DFT results

Hf6Tl3C4 (space group P-6m2) was studied in DFT-r2SCAN, where its volume per atom equals 16.9 Å3/atom.

Within DFT-r2SCAN, TiSe2S (space group P21/m) is found to have a volume per atom of 22.7 Å3/atom.

Pr3Ag3Sb4 (space group I-43d) was studied in r2SCAN+rVV10, where its volume per atom equals 25.7 Å3/atom.

Within r2SCAN+rVV10, MgSn4Se5 (space group C2/m) is found to have a volume per atom of 25.9 Å3/atom.

Within DFT-HSE06, BiTeOF7 (space group P-1) is found to have a volume per atom of 19.8 Å3/atom.

Ca7Cu16NiO32 (space group P2) was studied in r2SCAN+U, where its volume per atom equals 10.8 Å3/atom.

Within r2SCAN+rVV10, orthorhombic tantalum nickel selenide is found to have a volume per atom of 22.1 Å3/atom.

Within r2SCANh, Ag16Hg7PdGe8S32 (space group P1) is found to have a volume per atom of 22.9 Å3/atom.